Simulation summary

compound	case	theory	remark	average bond length d_avg in cation layer 1 counted from the face on the positive side of the polarization [Å]	average bond length d_avg in cation layer 2 counted from the face on the positive side of the polarization [Å]	average bond length d_avg in cation layer 3 counted from the face on the positive side of the polarization [Å]	average bond length d_avg in cation layer 4 counted from the face on the positive side of the polarization [Å]
a free-standing (011) film of 4 cation layers cut from polar orthorhombic (Pca21) HfO2	polar axis c, with 1 × (OH⁻ added on the positive face and H⁺ added on the negative face) per 37 Å² cell	r2SCAN+rVV10	not checked against measurements	2.075	2.124	2.134	2.075